compound & space group & system & method & remark & formation enthalpy [eV atom⁻¹] & experiment \\
\hline
rhombohedral Mn$_2$FeTe$_3$ & R32 & - & PET-OMat-S (machine-learned potential) & - & -0.03 & - \\
La2FeBiO6 & R-3 & - & GGA-PBE & not the ground state & -2.22 & - \\
MgSnN2 & R-3m & - & PET-OMat-S+D3(BJ) (machine-learned potential) & - & -0.49 & - \\
tetragonal MgLa$_2$O$_4$ & I4/mmm & - & GGA-PBEsol & - & -3.27 & - \\
trigonal IrCu$_2$ & P-3m1 & - & GGA-PBE & - & 0.06 & - \\
Pb2TiVSe6 & Pmm2 & - & LDA & - & -0.52 & - \\
cubic K$_2$TaAsO$_6$ & Fm-3m & - & GGA-PBEsol & - & -2.08 & - \\
tetragonal ZrSe$_2$ (zirconium(IV) selenide) & I4$_1$/amd & - & LDA & doubtful: it includes the strain energy of another functional's geometry & -1.21 & - \\
ordered WSe$_{0.5}$Te$_{1.5}$ & - & isolated sheet & PET-MAD-S 1.6 (machine-learned potential) & - & -0.19 & - \\
tetragonal NaInTe$_2$ & I4/mcm & - & r²SCAN & - & -0.75 & - \\
ZrTiO4 & P-4m2 & - & LAK & doubtful: it includes the strain energy of another functional's geometry & -3.48 & ZrTiO4 (Pbcn): formation enthalpy = -2024.1 kJ/mol (298 K) \\
orthorhombic ordered Ga$_{0.5}$Al$_{0.5}$As$_{0.5}$Sb$_{0.5}$ & Pmm2 & - & SevenNet-0 (machine-learned potential) & - & -0.28 & - \\
rhombohedral Hf$_5$SiN$_8$ & R-3m & - & AM05 & doubtful: it includes the strain energy of another functional's geometry & -1.64 & - \\
Zn3SSe2 & P4/nmm & - & rev-vdW-DF2 & - & -0.55 & - \\
tetragonal RhCuAl$_2$ & P4mm & - & revTPSS & doubtful: it includes the strain energy of another functional's geometry & -0.47 & - \\
monoclinic BaNi$_2$GeAs & C2/m & - & SevenNet-0 (machine-learned potential) & - & -0.62 & - \\
trigonal ZrWMo$_2$N$_4$ & P-3m1 & - & GGA-PBE & - & -0.62 & - \\
trigonal ordered MoS$_{0.75}$Se$_{0.5}$Te$_{0.75}$ & P3m1 & - & LDA & doubtful: it includes the strain energy of another functional's geometry & -0.63 & - \\
monoclinic CuCr$_2$F$_7$ & C2/c & - & PBE+U & - & -2.67 & - \\
tetragonal Sr$_2$ZrOsO$_6$ & P4/mmm & - & rSCAN & doubtful: it includes the strain energy of another functional's geometry & -2.75 & - \\
trigonal WMo$_2$S$_6$ & P3m1 & - & rev-vdW-DF2 & - & -1.02 & - \\
hexagonal HgSn$_3$ & P6$_3$/mmc & - & PBE+D3 & - & 0.06 & - \\
orthorhombic ZnZr$_2$NiIn & Cmmm & - & PET-OMat-S (machine-learned potential) & - & -0.42 & - \\
trigonal ordered Cd$_{0.5}$Zn$_{0.5}$S & P3m1 & - & PET-OMAD-S (machine-learned potential) & - & -0.70 & - \\
orthorhombic NbTi$_3$Si$_2$Ge$_2$ & Pmmm & - & PET-OMat-S (machine-learned potential) & - & -0.43 & - \\
hexagonal TaSe$_2$ (tantalum(IV) selenide) & P6$_3$/mmc & - & PBE+D3(BJ) & - & -0.81 & - \\
TiCoBi & F-43m & - & r²SCAN & - & -0.29 & - \\
Ta3SnO6 & P63/mcm & - & GGA-PBEsol & - & -2.28 & - \\
cubic ordered In$_{0.75}$Ga$_{0.25}$P & P-43m & - & PET-MAD-S 1.6 (machine-learned potential) & - & -0.39 & - \\
monoclinic Mo$_3$FeN$_4$ & P2/m & - & GGA-PBEsol & doubtful: it includes the strain energy of another functional's geometry & -0.42 & - \\
orthorhombic NbVSi$_2$ & Pmmm & - & optB88-vdW & - & -0.20 & - \\
trigonal ordered HfS$_{0.5}$Se$_{1.5}$ & P3m1 & - & rev-vdW-DF2 & - & -1.51 & - \\